Simulation summary

bromine-doped 2H-MoS2 (P63/mmc) at a doping level of 3.7×10²⁰ atoms/cm³ (1% S-site substitution), bulk layered material, dopants in the neutral charge state, periodically repeated, pristine-host r2SCAN+rVV10 cell, Cs (m) point symmetry at the dopant site, without SOC; TASK on r2SCAN+rVV10 geometries (remark: not checked against measurements; another form is close in energy, and other methods may prefer it; one dopant per cell can't show mixed charge states); number of free carriers per dopant in the host's bands: 0.00
3C-SiC (F-43m) with Ti on 3.12% of the Si sites (1.5×10²¹ cm⁻³), periodic array of neutral dopants, at the undoped r2SCAN lattice, no spin-orbit coupling; TASK on r2SCAN geometries (remark: not checked against measurements); number of free carriers per dopant in the host's bands: 0.00
α-Ga2O3 (R-3c) doped with W on 1.56% of the Ga sites (6.5×10²⁰ cm⁻³), without spin-orbit coupling, periodic arrangement of neutral dopant atoms, undoped bulk r2SCAN cell dimensions; r2SCAN meta-GGA (remark: not checked against measurements; one dopant per cell can't show mixed charge states); number of free carriers per dopant in the host's bands: 0.00
Si (Fd-3m) with Mn on 1.56% of the Si sites (7.7×10²⁰ cm⁻³), periodic array of neutral dopants, at the undoped r2SCAN lattice, site symmetry -43m, no spin-orbit coupling; LAK on r2SCAN geometries (remark: not checked against measurements; one dopant per cell can't show mixed charge states); number of free carriers per dopant in the host's bands: 0.00
BAs (F-43m) with O on 1.56% of the As sites (5.7×10²⁰ cm⁻³), periodic array of neutral dopants, at the undoped r2SCAN lattice, site symmetry mm2, no spin-orbit coupling; r2SCAN meta-GGA (remark: not checked against measurements; another form is close in energy, and other methods may prefer it; one dopant per cell can't show mixed charge states); number of free carriers per dopant in the host's bands: 0.00